Computed values

crystal & method & remark & result \\
\hline
LiF (100) (Fm-3m)/InSe (0001) (P63/mmc) stack & r2SCAN+rVV10 & - & work of separation 0.204 J/m²; shortest distance across 3.10 Å; interface dipole 0.187 eV \\
Ia-3 In2O3(110) on P42/nmc HfO2(100) & r2SCAN+rVV10 & - & work of separation 2.88 J/m²; shortest distance across 2.08 Å; interface dipole -0.00923 eV \\
KAgO (101) (I4/mmm)/WS2 (0001) (P63/mmc) stack & r2SCAN+rVV10 & - & work of separation 0.246 J/m²; shortest distance across 3.00 Å; interface dipole -1.29 eV \\
SnO (001) (P4/nmm)/Ho2O3 (100) (Ia-3) stack & r2SCAN+rVV10 & - & work of separation 0.601 J/m²; shortest distance across 2.13 Å; interface dipole 0.574 eV \\
LaS (100) (Fm-3m)/ZnS (100) (F-43m) stack, fit 2 & r2SCAN+rVV10 & this method failed a lab check: work of separation & work of separation 0.949 J/m² \\
Rh (100) (Fm-3m)/GaN (11-20) (P63mc) stack & r2SCAN+rVV10 & this method failed a lab check: work of separation & work of separation 2.92 J/m² \\
ScGe2 (021) (Cmcm)/CaS (100) (Fm-3m) stack & r2SCAN+rVV10 & this method failed a lab check: work of separation & work of separation 0.601 J/m² \\
SrSe (100) (Fm-3m)/BaHBr (001) (P4/nmm) stack & r2SCAN+rVV10 & - & work of separation 0.639 J/m²; shortest distance across 3.00 Å; interface dipole -0.769 eV \\
Ag (111) (Fm-3m)/BiVO4 (110) (C2/c) stack & r2SCAN+rVV10 & this method failed a lab check: work of separation & work of separation 0.657 J/m² \\
Pb (100) (Fm-3m)/SrRuO3 (101) (Pnma) stack & r2SCAN+rVV10 & - & work of separation 1.62 J/m²; shortest distance across 2.33 Å; contact potential -0.868 eV \\
Fd-3m LaPt2(110) on F-43m BeTe(110) & r2SCAN+rVV10 & this method failed a lab check: work of separation & work of separation 1.60 J/m² \\
InVO4 (010) (Cmcm)/AgScSe2 (10-10) (P-3m1) stack & r2SCAN+rVV10 & - & work of separation 1.16 J/m²; shortest distance across 2.02 Å; interface dipole 1.54 eV \\
CuAlO2 (01-12) (R-3m)/CdS (110) (F-43m) stack & r2SCAN+rVV10 & - & work of separation 0.837 J/m²; shortest distance across 2.50 Å; interface dipole -0.333 eV \\
Fe4N (110) (Pm-3m)/ZnSiAs2 (110) (I-42d) stack & r2SCAN+rVV10 & this method failed a lab check: work of separation & work of separation 2.03 J/m² \\
Pbam PbZrO3(001) on I4mm Pb2ZrTiO6(110) [perovskite (100)] & r2SCAN+rVV10 & - & work of separation 2.25 J/m²; shortest distance across 1.98 Å; interface dipole -0.139 eV \\
BaSnO3 (100) (Pm-3m)/La2O2S (0001) (P-3m1) stack & r2SCAN+rVV10 & - & work of separation 1.39 J/m²; shortest distance across 2.02 Å; interface dipole 0.189 eV \\
WC (11-20) (P-6m2)/ZnO (11-20) (P63mc) stack & r2SCAN+rVV10 & this method failed a lab check: work of separation & work of separation 2.47 J/m² \\
K2O (111) (Fm-3m)/RbTmO2 (0001) (R-3m) stack, fit 2 & r2SCAN+rVV10 & - & work of separation 0.701 J/m²; shortest distance across 2.55 Å; interface dipole 1.41 eV \\
Cu (110) (Fm-3m)/MnPd (110) (P4/mmm) stack, fit 2 & r2SCAN+rVV10 & - & work of separation 3.07 J/m²; shortest distance across 2.39 Å; contact potential 0.358 eV \\
Fm-3m TiN(100) on P4/nmm NdOCl(001) & r2SCAN+rVV10 & this method failed a lab check: work of separation & work of separation 0.366 J/m² \\
VP (10-10) (P63/mmc)/RuB2 (100) (Pmmn) stack & r2SCAN+rVV10 & - & work of separation 2.69 J/m²; shortest distance across 1.97 Å; contact potential -0.165 eV \\
BaO (100) (Fm-3m)/Si (110) (Fd-3m) stack, fit 3 & r2SCAN+rVV10 & - & work of separation 0.988 J/m²; shortest distance across 1.63 Å; interface dipole -3.09 eV \\
CrO2 (110) (P42/mnm)/Na (110) (Im-3m) stack & r2SCAN+rVV10 & - & work of separation 2.58 J/m²; shortest distance across 2.18 Å; contact potential 3.15 eV \\
MgO (100) (Fm-3m)/Bi2Al4O9 (010) (Pbam) stack & r2SCAN+rVV10 & - & work of separation 0.287 J/m²; shortest distance across 2.18 Å; interface dipole 0.437 eV \\
ZnCl2 (010) (Pna21)/CuGaS2 (110) (I-42d) stack & r2SCAN+rVV10 & - & work of separation 0.661 J/m²; shortest distance across 2.24 Å; interface dipole 0.405 eV \\
Li (100) (Im-3m)/CaO (100) (Fm-3m) stack & r2SCAN+rVV10 & this method failed a lab check: work of separation & work of separation 1.03 J/m² \\
Pd (100) (Fm-3m)/Cu3Au (100) (Pm-3m) stack, fit 2 & r2SCAN+rVV10 & - & work of separation 3.90 J/m²; shortest distance across 2.42 Å; contact potential 0.577 eV \\
Fm-3m CaF2(111) on I41/a CaZnF4(112) & r2SCAN+rVV10 & - & work of separation 1.14 J/m²; shortest distance across 2.01 Å; interface dipole -0.809 eV \\
CaF2 (111) (Fm-3m)/SnO2 (100) (P42/mnm) stack & r2SCAN+rVV10 & - & work of separation 1.15 J/m²; shortest distance across 2.05 Å; interface dipole -1.22 eV \\
P63/mmc Hf(10-11) on Cmcm Pd3S(110), fit 3 & r2SCAN+rVV10 & - & work of separation 4.89 J/m²; shortest distance across 2.50 Å; contact potential -1.14 eV \\
Im-3m K(110) on P42/mnm ZnF2(100) & r2SCAN+rVV10 & this method failed a lab check: work of separation & work of separation 1.01 J/m² \\
Pt (100) (Fm-3m)/Co2FeAl (100) (Fm-3m) stack, fit 2 & r2SCAN+rVV10 & - & work of separation 6.18 J/m²; shortest distance across 2.53 Å; contact potential 1.75 eV \\